Calculated properties

Q: What does LAK ΔSCF on r2SCAN geometries give for an In atom (neighbours O at 2.05, 2.15, 2.17 and 2.21 Å; H at 1.81 Å; nearest metal Zn at 3.20 Å; 1.81 Å from the defect) at an O vacancy holding one H (charge +1; as H on metal; the missing O was bonded to 2 In and 1 Zn; nearest metals In at 1.9 Å, In at 2.0 Å, In at 3.2 Å, Zn at 3.4 Å and In at 3.4 Å) in low-density amorphous structure of InGaZnO<sub>4</sub> at 5.53 grams per cubic centimetre (remark: not checked against measurements; a learned potential made the glass; includes a lasting rearrangement of the glass; without the cell's charged background, about 0.2 eV higher per unit of positive charge)?
A: The In 3d binding energy relative to the average for indium in the defect-free film is -0.12 eV.